Simulation summary

Compound  Space group  Case  Theory  Remark  Result  measured
Sr2AlNbO6 (strontium aluminum niobate)  P4/mmm  -  PET-OMat-S (machine-learned potential)  -  min. optical phonon freq. at Γ (imag. as negative) 94.97 cm⁻¹  -
W2NbGe2Si4  C2/m  -  WC  doubtful: it includes the strain energy of another functional's geometry  enthalpy of formation -0.34 eV/atom  -
TaNbO5  Pmm2  -  HSE06@PBE  -  theoretical VBM–CBM gap 3.94 eV  -
K4Ag2AsBi  Amm2  -  DFT-LDA  -  effective mass of electrons 0.22 m_0  -
B2 YCu  -  -  r²SCAN  -  atomic volume 20.8 A^3/atom  -
paraelectric LiNbO3  R-3c  at 4.5 GPa  DFT-LDA  -  theoretical VBM–CBM gap 2.60 eV  LiNbO3 (R3c) at ambient pressure: band gap 4.0 eV (approximate value)
MgCd2SeTe2  P3m1  under uniaxial strain of -2.4% in the [1-100] direction  BLYP  -  atomic volume 34.7 A^3/atom  -
Ge2STe  Pm  (001) in-plane biaxial strain of -1%  GGA-PBEsol  -  atomic volume 23.6 A^3/atom  -